Formula & Symmetry & Case & Functional & Result & measured \\
\hline
BaCaNI & R3m & - & r2SCAN & magnetic moment per atom 0.0 μB per atom & - \\
MgZn2-type HfAl2 & - & - & PBEsol & ρ 7.61 g/cm3; energy relative to competing phases -28 meV/atom; D(EF) 0.30 per eV per atom & density 7.532 g/cm³ (X-ray) \\
Zn3TeS2 & I-4m2 & - & HSE06 & calculated min. direct gap 2.12 eV; calculated band-gap energy (incl. SOC) 1.89 eV; ρ 4.72 g/cm3; energy relative to competing phases 55 meV/atom & - \\
Ti4Ge3Si & P21/m & (014) facet & r2SCAN & surface energy 1.2 J/m2 & - \\
GaAlTe2 & P63mc & - & optB86b-vdW & ρ 4.75 g/cm3; energy relative to competing phases 7 meV/atom & - \\
GaAlS3 & Cc & - & r2SCAN+rVV10 & ρ 2.99 g/cm3; energy relative to competing phases 15 meV/atom; E_coh per atom 4.23 eV per atom & - \\
LiMg2ZnInO5 & P1 & - & HSE06 & calculated energy gap 3.6 eV & - \\
hexagonal lanthanum oxide & P-3m1 & - & r2SCAN & magnetic moment per atom 0.0 μB per atom & - \\
Ti6Mo9CuZnGe4C12 & P3 & - & r2SCAN & magnetic moment per atom 0.0 μB per atom & - \\
CaPtBi & F-43m & - & r2SCAN+rVV10 & magnetic moment per atom 0.0 μB per atom & - \\
Li3B2N2 & Immm & - & r2SCAN+rVV10 & elastic shear modulus 73 GPa; E-modulus 183 GPa & - \\
zinc-blende cobalt(II) oxide & - & - & r2SCAN+U+rVV10 & magnetic moment per atom 0.0 μB per atom & - \\
LiCdSiO3(OH) & P21 & (001) facet & r2SCAN+D4 & ionization potential 7.4 eV & - \\
Nb4RuRh3Ge4 & P-43m & - & r2SCAN & calculated energy gap 0.0 eV & - \\
TiW4 & I4/mmm & (110) facet & r2SCAN & workfunction 4.8 eV & - \\
K4Sc14Se21 & C2/m & (001) facet & r2SCAN & surface energy 0.3 J/m2 & - \\
alpha-Rh2As & - & - & r2SCAN & volume per atom 15 Å³/atom & - \\
RaHfO3 & Pm-3m & - & r2SCAN & volume per atom 15 Å³/atom & - \\
Al3Ti8N7 & R-3m & neutral Al vacancy & r2SCAN & net moment change per monovacancy (ΔM_vac) 0.00 Bohr magnetons & - \\
Sc2TaNb20S40 & P-1 & - & r2SCAN & volume per atom 20 Å³/atom & - \\
SnSiO2F4 & Cmme & - & G₀W₀@r2SCAN & quasi-particle gap from single-shot GW 7.87 eV & - \\
FeSi14H12 & P3 & - & HSE06 & calculated energy gap 2.1 eV & - \\
Bi2GeO5 & Cmc21 & - & HSE06 & calculated energy gap 3.8 eV & Bi2GeO5 (orthorhombic, Cmc21): optical gap 3.35 eV (powder, nanostructure, from absorption edge near 370 nm, nanosheet microflowers, UV-vis diffuse reflectance) \\
SrAg6As2 & P4/mmm & - & r2SCAN & ρ 8.15 g/cm3; energy relative to competing phases 33 meV/atom; E_coh per atom 3.03 eV per atom; D(EF) 0.30 per eV per atom & - \\